Relaxed structures from a DFT study of an O vacancy near the interface of amorphous SiO2 on β-Ga2O3(-201)

They can include metastable forms and reference structures, such as a clean host or a free molecule. Learned potentials proposed many of the starting structures, and made any amorphous part.

A reaction's end (Ga60H2O155Si33), relaxed in HSE06:
250
Lattice="10.5862 0 0 0.3246 10.5813 0 0 0 27.0751" pbc="T T T"
Ga 4.11 6.844 0.307
Ga 7.992 0.613 0.354
Ga 10.259 2.921 0.646
Ga 1.757 4.782 0.689
O 9.771 1.141 0.834
O 3.508 5.183 0.854
O 5.822 7.192 0.929
O 8.044 9.421 0.899
O 1.423 3.049 1.118
O 8.976 6.561 1.053
O 2.067 0.342 1.215
Ga 6.379 8.858 1.326
O 10.759 8.908 1.262
O 6.938 1.655 1.405
O 3.044 8.011 1.383
O 4.111 2.399 1.495
O 6.289 4.497 1.479
O 5.138 10.128 1.538
O 9.068 3.886 1.586
O 0.835 5.994 1.694
Ga 4.553 4.106 2.228
Ga 0.144 0.105 2.261
Ga 5.316 1.233 2.338
Ga 7.435 3.25 2.293
Ga 6.579 6.123 2.348
Ga 9.037 8.484 2.27
Ga 2.467 2.115 2.409
Ga 1.491 7.558 2.417
Ga 3.523 9.625 2.408
Ga 9.688 5.489 2.539
O 7.201 8.03 2.981
O 9.52 10.083 3.247
O 0.773 1.551 3.3
O 1.714 9.318 3.31
O 2.969 3.698 3.41
O 5.075 5.694 3.401
O 10.041 7.312 3.417
O 3.464 0.758 3.466
O 5.775 2.891 3.466
O 7.956 5.36 3.465
O 6.358 0.123 3.642
O 8.521 2.304 3.644
O 10.714 4.405 3.74
O 4.529 8.557 3.686
O 2.315 6.552 3.799
Ga 8.028 0.632 4.15
Ga 10.212 2.71 4.187
Ga 1.838 4.836 4.245
Ga 4.041 6.889 4.267
Ga 6.189 9.066 4.254
Ga 1.569 9.401 5.188
Ga 3.415 0.942 5.307
Ga 5.595 3.096 5.276
Ga 7.777 5.239 5.308
Ga 9.945 7.325 5.281
O 0.084 0.026 5.936
O 5.092 1.417 5.867
O 7.285 3.566 5.864
O 9.469 5.665 5.895
O 1.034 7.778 5.867
O 3.214 9.847 5.861
O 7.907 0.737 6.028
O 8.732 8.512 5.989
O 2.276 2.151 6.108
O 10.087 2.82 6.064
O 4.443 4.255 6.127
O 1.675 4.924 6.115
O 6.593 6.428 6.053
O 3.856 7.028 6.11
O 6.016 9.173 6.079
Ga 9.409 10.048 6.945
Ga 0.7 1.557 7.003
Ga 6.082 0.38 7.118
Ga 8.303 2.47 7.088
Ga 10.498 4.574 7.126
Ga 5.061 5.803 7.119
Ga 2.081 6.653 7.078
Ga 7.205 7.942 7.12
Ga 4.262 8.807 7.098
Ga 2.888 3.683 7.163
O 9.593 1.139 8.01
O 6.759 1.901 8.124
O 8.926 3.995 8.14
O 3.254 5.43 8.143
O 5.44 7.569 8.105
O 2.728 8.169 8.111
O 7.606 9.707 8.053
O 4.815 10.383 8.105
O 1.068 3.347 8.177
O 0.517 6.136 8.152
O 8.255 6.852 8.321
O 10.416 9.003 8.252
O 1.652 0.509 8.366
O 3.915 2.635 8.423
O 6.106 4.757 8.354
Ga 1.581 9.332 8.817
Ga 9.924 7.339 8.884
Ga 3.364 0.971 9.02
Ga 5.61 3.089 8.969
Ga 7.779 5.194 8.957
Ga 10.075 0.646 9.708
H 8.597 2.852 9.875
Ga 7.36 9.908 9.906
Ga 3.071 5.572 9.997
Ga 5.226 7.696 9.971
Ga 0.84 3.516 10.05
H 8.318 2.455 10.447
O 6.941 8.171 10.371
O 4.763 5.997 10.494
O 1.011 9.766 10.545
O 9.025 10.355 10.477
O 2.537 3.943 10.635
O 5.822 0.39 10.724
O 0.359 1.881 10.68
O 1.969 6.9 10.746
O 9.764 7.444 10.746
O 4.101 8.918 10.713
O 3.094 1.19 10.824
O 5.717 3.28 10.821
O 7.644 5.301 10.835
O 10.269 4.714 10.924
Ga 0.451 6.277 11.696
Ga 7.856 7.2 11.676
Ga 10.061 9.256 11.741
Ga 2.693 8.338 11.845
Ga 6.402 1.809 11.902
Ga 5.711 4.962 11.857
Ga 1.323 0.775 12.036
Ga 3.47 2.801 12.026
Ga 4.597 10.484 11.96
Ga 8.703 4.427 12.181
O 6.267 6.603 12.594
O 8.459 8.789 12.553
O 2.81 10.017 12.639
O 10.158 0.281 12.694
O 4.749 1.609 12.763
O 4.142 4.418 12.821
O 0.678 7.964 12.84
Ga 8.643 1.383 12.942
O 1.88 2.329 12.995
O 1.348 5.167 12.971
O 8.95 6.136 13.026
O 9.569 3.087 13.137
O 3.583 7.248 13.063
O 6.997 4.023 13.22
O 5.641 9.421 13.242
Ga 3.02 5.635 13.636
Ga 0.695 3.545 13.68
Ga 5.298 7.675 13.766
Ga 7.382 9.501 13.874
O 7.652 0.528 14.398
Si 8.436 6.68 14.546
Si 0.605 7.964 14.498
O 7.287 7.812 14.65
Si 7.042 4.004 14.893
O 1.595 6.79 15.017
O 1.096 9.399 14.976
O 9.763 7.456 15.081
O 7.927 5.334 15.287
O 0.652 4.181 15.392
O 4.728 7.291 15.442
O 7.696 2.667 15.466
O 5.533 4.145 15.513
O 3.082 5.102 15.652
O 9.553 0.443 15.759
Si 1.44 5.447 15.946
Si 8.079 1.145 16.083
Si 0.702 10.432 16.174
O 1.427 1.066 16.404
Si 4.221 4.146 16.437
O 3.393 2.776 16.503
O 6.873 0.234 16.796
Si 4.848 8.062 16.816
O 3.963 9.438 16.911
O 6.396 8.414 17.174
Si 2.304 1.986 17.404
O 0.893 5.912 17.356
O 8.686 1.726 17.535
O 0.703 9.453 17.45
O 4.504 4.646 17.947
O 4.237 7.183 18.049
Si 6.826 9.757 17.968
O 8.021 4.185 18.171
O 1.41 2.952 18.349
O 3.191 1.093 18.393
Si 3.916 10.124 18.393
Si 8.367 2.702 18.718
O 9.151 6.43 18.747
Si 10.766 6.254 18.778
Si 4.879 5.955 18.856
O 6.475 6.175 18.899
O 5.48 10.083 18.876
Si 1.103 9.156 18.976
O 8.09 9.489 18.958
Si 7.897 5.472 19.133
O 2.679 9.44 19.221
O 0.839 7.605 19.323
O 7.041 2.217 19.544
O 9.694 2.781 19.665
Si 0.594 3.405 19.687
O 0.533 5.018 19.728
O 10.625 10.054 19.825
Si 9.061 9.788 20.219
O 4.285 5.904 20.355
O 7.922 4.968 20.668
O 8.139 0.451 21.039
Si 6.967 1.549 21.018
O 1.307 3.027 21.072
O 5.524 0.871 21.316
O 9.127 8.563 21.285
O 3.344 10.256 21.744
Si 4.384 5.558 21.945
Si 7.303 4.327 22.02
O 3.51 2.274 22.106
O 7.351 2.712 22.074
Si 4.15 0.814 22.161
O 5.734 4.696 22.159
Si 2.306 3.311 22.304
O 3.017 4.761 22.32
O 0.893 8.783 22.543
Si 9.829 8.653 22.742
Si 2.173 9.769 22.816
O 4.5 6.837 22.937
O 8.247 4.902 23.192
O 1.193 0.577 23.282
O 9.316 7.339 23.546
O 9.279 9.996 23.488
O 4.523 0.543 23.712
O 1.478 3.082 23.708
O 3.053 9.19 24.036
Si 8.266 6.223 24.116
O 6.736 6.661 24.248
Si 0.929 1.71 24.373
Si 5.221 7.182 24.375
O 5.517 8.769 24.626
Si 4.394 9.899 24.641
O 9.938 1.592 24.727
Si 8.998 0.245 24.868
O 7.683 0.737 25.638
O 8.715 5.822 25.601
O 4.301 6.683 25.59
O 1.675 1.419 25.799
O 9.914 9.71 25.909
O 4.08 10.456 26.132
O 0.231 7.241 26.309
O 1.793 9.379 26.333
Si 2.256 0.168 26.659
O 10.703 4.65 26.716
Si 0.36 8.791 26.687
Si 9.782 6.056 26.761

A reaction's end (Ga60H2O155Si33), relaxed in HSE06:
250
Lattice="10.5862 0 0 0.3246 10.5813 0 0 0 27.0751" pbc="T T T"
Ga 4.105 6.853 0.313
Ga 7.994 0.613 0.359
Ga 10.262 2.917 0.66
Ga 1.756 4.784 0.697
O 9.774 1.137 0.834
O 3.507 5.186 0.847
O 5.82 7.198 0.926
O 8.042 9.421 0.899
O 8.969 6.554 1.048
O 1.429 3.046 1.111
O 2.071 0.335 1.204
Ga 6.375 8.862 1.337
O 10.761 8.902 1.263
O 6.938 1.66 1.4
O 3.038 8.016 1.389
O 4.113 2.403 1.49
O 6.287 4.5 1.479
O 5.132 10.132 1.533
O 9.066 3.886 1.587
O 0.831 6.001 1.691
Ga 4.552 4.111 2.226
Ga 0.149 0.099 2.268
Ga 5.316 1.236 2.336
Ga 7.435 3.252 2.298
Ga 6.574 6.127 2.349
Ga 9.033 8.486 2.273
Ga 2.471 2.118 2.408
Ga 1.484 7.564 2.429
Ga 3.52 9.63 2.418
Ga 9.686 5.491 2.542
O 7.198 8.032 2.983
O 9.523 10.08 3.249
O 0.778 1.55 3.294
O 1.706 9.329 3.325
O 2.969 3.704 3.404
O 5.069 5.702 3.401
O 10.035 7.314 3.416
O 3.465 0.765 3.463
O 5.777 2.892 3.459
O 7.952 5.357 3.461
O 6.36 0.122 3.633
O 8.528 2.297 3.647
O 10.717 4.402 3.73
O 4.533 8.558 3.681
O 2.316 6.554 3.796
Ga 8.03 0.625 4.157
Ga 10.221 2.706 4.191
Ga 1.836 4.84 4.247
Ga 4.037 6.897 4.276
Ga 6.186 9.072 4.261
Ga 1.551 9.427 5.219
Ga 3.401 0.955 5.308
Ga 5.592 3.096 5.268
Ga 7.776 5.245 5.304
Ga 9.937 7.342 5.284
O 3.219 9.853 5.845
O 5.084 1.423 5.865
O 7.282 3.57 5.854
O 9.467 5.674 5.884
O 1.029 7.785 5.858
O 0.068 0.042 5.994
O 7.891 0.723 6.028
O 6.585 6.434 6.04
O 8.732 8.523 6.006
O 2.26 2.16 6.105
O 10.101 2.83 6.059
O 4.446 4.263 6.113
O 1.677 4.934 6.112
O 3.844 7.045 6.119
O 6.016 9.178 6.083
Ga 9.4 10.063 7.019
Ga 6.091 0.369 7.1
Ga 0.691 1.57 7.076
Ga 8.313 2.472 7.053
Ga 2.884 3.691 7.133
Ga 10.504 4.574 7.107
Ga 5.054 5.815 7.107
Ga 2.072 6.692 7.102
Ga 7.202 7.942 7.109
Ga 4.222 8.823 7.129
O 9.522 1.21 8.033
O 6.763 1.893 8.114
O 8.939 3.995 8.118
O 3.261 5.435 8.132
O 0.52 6.115 8.143
O 5.432 7.573 8.103
O 2.666 8.233 8.121
O 7.607 9.698 8.07
O 4.844 10.382 8.108
O 1.079 3.345 8.178
O 1.705 0.511 8.329
O 6.11 4.763 8.338
O 8.242 6.839 8.319
O 10.396 8.982 8.269
O 3.914 2.647 8.406
Ga 5.615 3.091 8.909
Ga 7.794 5.164 8.939
Ga 9.925 7.315 8.851
Ga 1.494 9.428 8.868
Ga 3.377 0.97 8.979
Ga 9.325 1.411 9.883
Ga 7.412 9.843 9.928
Ga 3.102 5.529 9.981
Ga 5.251 7.675 9.962
Ga 0.901 3.438 10.055
H 8.39 2.591 10.338
O 6.971 8.122 10.393
O 9.105 10.331 10.419
O 4.797 5.97 10.476
O 0.407 1.764 10.578
O 2.586 3.892 10.632
O 9.781 7.372 10.723
O 4.16 8.902 10.721
O 1.266 9.461 10.711
O 5.889 0.342 10.766
O 3.137 1.158 10.799
O 5.723 3.266 10.779
O 7.673 5.243 10.827
O 1.995 6.788 10.752
O 10.318 4.6 10.995
Ga 10.136 9.237 11.621
Ga 0.475 6.229 11.694
Ga 7.926 7.133 11.656
Ga 2.635 8.383 11.741
Ga 6.3 1.828 11.841
Ga 5.747 4.953 11.808
Ga 1.417 0.696 11.883
Ga 3.472 2.787 12.021
Ga 4.624 10.428 11.967
Ga 8.748 4.299 12.142
H 7.79 1.566 12.278
O 8.549 8.753 12.512
O 6.317 6.553 12.605
O 10.309 0.177 12.679
O 2.897 10.017 12.683
O 4.746 1.593 12.776
O 4.191 4.402 12.804
O 0.682 7.895 12.844
O 1.889 2.286 12.939
O 1.395 5.151 12.991
O 8.983 6.041 13.006
O 3.587 7.27 12.996
O 9.635 3.003 13.247
O 7.04 3.903 13.173
O 5.696 9.395 13.236
Ga 9.149 1.218 13.577
Ga 3.073 5.651 13.573
Ga 0.785 3.532 13.677
Ga 5.288 7.654 13.701
Ga 7.437 9.412 13.81
O 7.668 0.428 14.452
Si 8.472 6.607 14.514
Si 0.611 7.925 14.479
O 7.347 7.758 14.627
Si 7.046 3.962 14.843
O 1.652 6.818 15.034
O 1.008 9.396 14.978
O 9.798 7.361 15.082
O 7.948 5.263 15.251
O 0.714 4.161 15.39
O 4.764 7.278 15.399
O 9.673 0.769 15.528
O 7.659 2.618 15.468
O 5.552 4.133 15.467
O 3.127 5.109 15.619
Si 1.492 5.448 15.915
Si 8.047 1.146 16.118
Si 0.718 10.522 16.101
O 1.508 1.07 16.362
Si 4.25 4.155 16.402
O 3.434 2.78 16.471
O 6.895 0.212 16.843
Si 4.865 8.046 16.772
O 3.977 9.425 16.86
O 6.412 8.396 17.148
O 0.932 5.883 17.33
Si 2.358 2.002 17.385
O 0.499 9.65 17.427
O 8.751 1.65 17.536
O 4.524 4.64 17.918
O 4.252 7.178 18.013
Si 6.816 9.71 17.993
O 8.008 4.112 18.139
O 1.449 2.947 18.334
Si 3.902 10.11 18.341
O 3.25 1.097 18.357
Si 8.4 2.65 18.711
Si 10.762 6.246 18.716
O 9.144 6.366 18.673
Si 4.886 5.95 18.832
O 6.486 6.142 18.871
Si 1.01 9.221 18.905
O 5.451 10.022 18.871
O 8.064 9.447 18.997
Si 7.897 5.415 19.09
O 2.596 9.477 19.099
O 0.761 7.656 19.187
O 7.081 2.14 19.522
O 9.732 2.777 19.633
Si 0.625 3.422 19.664
O 0.555 5.037 19.698
O 10.584 10.063 19.855
O 4.285 5.911 20.329
Si 9.032 9.755 20.261
O 7.94 4.923 20.628
Si 6.955 1.52 21.017
O 8.107 0.407 21.089
O 1.314 3.045 21.056
O 5.503 0.856 21.281
O 9.122 8.519 21.304
O 3.33 10.23 21.71
Si 4.39 5.558 21.924
O 7.336 2.701 22.05
Si 7.308 4.316 21.993
Si 4.132 0.792 22.134
O 3.502 2.256 22.076
O 5.743 4.698 22.113
Si 2.312 3.304 22.295
O 3.031 4.751 22.302
O 0.891 8.757 22.54
Si 9.831 8.623 22.762
Si 2.169 9.749 22.803
O 4.507 6.826 22.925
O 8.246 4.893 23.165
O 1.199 0.564 23.259
O 9.283 9.97 23.496
O 9.32 7.312 23.563
O 4.51 0.528 23.684
O 1.486 3.066 23.693
O 3.056 9.173 24.017
Si 8.263 6.196 24.121
O 6.732 6.633 24.248
Si 0.935 1.692 24.361
Si 5.222 7.173 24.369
O 5.527 8.763 24.59
Si 4.396 9.884 24.623
O 9.943 1.578 24.704
Si 9.003 0.234 24.872
O 7.69 0.733 25.637
O 8.713 5.784 25.6
O 4.297 6.698 25.588
O 1.684 1.395 25.78
O 9.923 9.709 25.915
O 4.084 10.436 26.114
O 10.802 7.234 26.3
O 1.799 9.358 26.325
Si 2.261 0.148 26.653
O 10.705 4.644 26.719
Si 0.363 8.78 26.691
Si 9.777 6.044 26.763

A reaction's end (Ga60O155Si33), relaxed in HSE06:
248
Lattice="10.5862 0 0 0.3246 10.5813 0 0 0 27.0751" pbc="T T T"
Ga 4.112 6.849 0.313
Ga 8.003 0.606 0.381
Ga 10.27 2.906 0.671
Ga 1.763 4.779 0.701
O 9.787 1.125 0.847
O 3.516 5.181 0.841
O 5.829 7.189 0.923
O 8.053 9.412 0.912
O 1.438 3.04 1.116
O 8.976 6.544 1.059
O 2.08 0.334 1.22
Ga 6.386 8.851 1.344
O 10.767 8.898 1.274
O 6.95 1.652 1.419
O 3.046 8.013 1.392
O 4.127 2.393 1.497
O 6.301 4.487 1.482
O 5.146 10.124 1.543
O 9.076 3.874 1.598
O 0.839 5.995 1.697
Ga 4.564 4.103 2.227
Ga 0.16 0.09 2.287
Ga 7.447 3.244 2.317
Ga 6.587 6.115 2.347
Ga 9.041 8.477 2.289
Ga 5.328 1.226 2.351
Ga 2.484 2.11 2.414
Ga 1.494 7.558 2.436
Ga 3.532 9.622 2.428
Ga 9.696 5.479 2.551
O 7.208 8.016 2.988
O 0.793 1.542 3.307
O 1.715 9.324 3.337
O 9.534 10.069 3.268
O 2.981 3.698 3.398
O 5.08 5.693 3.393
O 10.041 7.299 3.427
O 3.486 0.757 3.471
O 5.794 2.881 3.473
O 7.96 5.335 3.466
O 6.378 0.109 3.648
O 8.543 2.284 3.665
O 0.142 4.39 3.74
O 4.547 8.546 3.682
O 2.33 6.543 3.793
Ga 8.045 0.613 4.183
Ga 10.237 2.694 4.208
Ga 1.851 4.831 4.245
Ga 4.051 6.884 4.274
Ga 6.199 9.059 4.268
Ga 1.554 9.424 5.237
Ga 3.423 0.936 5.318
Ga 5.618 3.073 5.283
Ga 7.792 5.222 5.309
Ga 9.947 7.329 5.297
O 3.233 9.835 5.847
O 5.107 1.402 5.882
O 7.304 3.549 5.878
O 9.48 5.655 5.897
O 1.045 7.769 5.851
O 0.07 0.039 6.021
O 6.602 6.406 6.048
O 8.74 8.513 6.013
O 7.906 0.713 6.056
O 2.278 2.14 6.104
O 10.115 2.814 6.078
O 4.463 4.244 6.102
O 1.701 4.917 6.107
O 3.867 7.021 6.115
O 6.027 9.157 6.089
Ga 6.108 0.356 7.126
Ga 0.706 1.56 7.1
Ga 8.327 2.451 7.086
Ga 2.915 3.665 7.129
Ga 10.529 4.549 7.108
Ga 5.071 5.784 7.11
Ga 2.096 6.669 7.089
Ga 7.214 7.925 7.111
Ga 4.245 8.8 7.125
Ga 9.404 10.051 7.055
O 9.514 1.222 8.101
O 3.291 5.41 8.126
O 0.549 6.088 8.127
O 5.455 7.544 8.101
O 2.695 8.202 8.107
O 7.613 9.68 8.085
O 4.866 10.356 8.121
O 6.791 1.869 8.166
O 1.121 3.323 8.159
O 8.969 3.959 8.161
O 10.433 8.943 8.236
O 1.729 0.482 8.314
O 6.114 4.716 8.347
O 8.256 6.822 8.314
O 3.945 2.62 8.411
Ga 9.951 7.284 8.83
Ga 7.797 5.146 8.907
Ga 1.522 9.397 8.853
Ga 3.391 0.948 8.976
Ga 5.634 3.05 8.983
Ga 9.285 1.408 9.972
Ga 0.957 3.406 10.03
Ga 3.154 5.505 9.974
Ga 5.278 7.661 9.957
Ga 7.432 9.848 9.954
O 9.178 10.215 10.35
O 6.987 8.117 10.41
O 0.463 1.734 10.536
O 4.843 5.953 10.478
O 2.635 3.87 10.622
O 9.831 7.305 10.689
O 4.198 8.903 10.696
O 1.333 9.395 10.687
O 5.973 0.38 10.849
O 3.162 1.132 10.794
O 5.747 3.222 10.845
O 7.694 5.207 10.793
O 2.07 6.764 10.76
O 10.39 4.6 10.919
Ga 7.973 7.083 11.607
Ga 10.226 9.181 11.587
Ga 0.543 6.204 11.667
Ga 2.705 8.361 11.742
Ga 5.747 4.916 11.822
Ga 1.468 0.677 11.888
Ga 4.636 10.439 11.945
Ga 3.471 2.797 12.044
Ga 8.825 4.299 12.027
Ga 6.313 1.833 12.071
Ga 9.082 1.464 12.531
O 8.649 8.673 12.46
O 10.355 0.178 12.616
O 6.375 6.483 12.63
O 2.923 9.993 12.684
O 4.67 1.583 12.828
O 4.19 4.409 12.824
O 0.688 7.853 12.828
O 1.877 2.296 12.931
O 1.421 5.154 13.009
O 8.958 5.994 12.965
O 3.657 7.277 13.014
O 7.494 0.801 13.244
O 9.647 3.11 13.226
O 6.957 3.68 13.171
O 5.697 9.395 13.189
Ga 7.478 9.559 13.508
Ga 3.095 5.678 13.594
Ga 0.795 3.538 13.711
Ga 5.39 7.653 13.725
Si 8.379 6.601 14.437
Si 0.531 7.888 14.459
O 7.369 7.882 14.519
Si 6.963 3.863 14.832
O 0.833 9.388 14.931
O 7.762 5.261 15.15
O 1.631 6.861 15.059
O 9.75 7.236 15.052
O 0.692 4.194 15.415
O 4.83 7.245 15.409
O 7.625 2.549 15.524
O 5.467 3.969 15.493
O 3.107 5.144 15.627
O 9.199 0.351 15.662
Si 1.465 5.489 15.929
Si 0.446 10.438 16.09
O 1.098 1.149 16.291
Si 8.072 1.269 16.401
O 3.193 2.797 16.429
Si 4.147 4.092 16.399
Si 4.845 8.038 16.769
O 3.892 9.372 16.84
O 6.811 0.379 16.912
O 6.365 8.497 17.158
Si 2.077 1.999 17.291
O 0.916 5.91 17.36
O 0.515 9.542 17.422
O 8.869 1.736 17.714
O 4.46 4.584 17.914
O 4.237 7.147 17.998
Si 6.72 9.812 18.014
O 2.985 1.047 18.197
O 8.057 4.146 18.191
O 1.263 2.94 18.333
Si 3.783 10.109 18.29
Si 10.74 6.263 18.745
O 9.12 6.42 18.701
Si 4.85 5.906 18.808
O 6.45 6.125 18.816
O 5.33 10.14 18.836
Si 8.411 2.733 18.875
Si 0.981 9.198 18.926
O 7.962 9.548 19.029
Si 7.876 5.467 19.108
O 2.566 9.438 19.146
O 0.739 7.649 19.274
O 7.048 2.201 19.579
Si 0.591 3.446 19.727
O 0.52 5.057 19.734
O 10.533 10.085 19.817
O 9.683 2.84 19.859
O 4.287 5.879 20.323
Si 8.989 9.802 20.265
O 7.882 4.98 20.648
O 8.116 0.466 21.113
Si 6.941 1.554 21.071
O 1.371 3.065 21.063
O 5.503 0.863 21.314
O 9.087 8.566 21.308
O 3.321 10.269 21.724
Si 4.382 5.581 21.932
Si 7.291 4.354 22.026
O 3.53 2.293 22.119
O 7.323 2.737 22.096
Si 4.128 0.815 22.164
O 5.726 4.717 22.161
Si 2.33 3.331 22.328
O 3.024 4.787 22.337
O 0.876 8.795 22.527
Si 9.817 8.662 22.759
Si 2.159 9.777 22.809
O 4.51 6.864 22.913
O 8.257 4.926 23.174
O 1.19 0.59 23.273
O 9.279 10.005 23.504
O 9.316 7.348 23.562
O 4.503 0.544 23.71
O 1.487 3.085 23.715
O 3.045 9.191 24.02
Si 8.268 6.229 24.13
O 6.733 6.654 24.25
Si 0.938 1.71 24.384
Si 5.221 7.189 24.367
O 5.522 8.777 24.592
Si 4.387 9.892 24.637
O 9.949 1.593 24.74
Si 9.007 0.246 24.893
O 8.721 5.811 25.605
O 4.298 6.706 25.583
O 7.695 0.739 25.661
O 1.698 1.404 25.795
O 9.924 9.701 25.917
O 4.085 10.432 26.132
O 0.228 7.233 26.314
O 1.797 9.369 26.336
Si 2.265 0.153 26.67
O 10.708 4.641 26.725
Si 0.366 8.781 26.702
Si 9.786 6.044 26.774
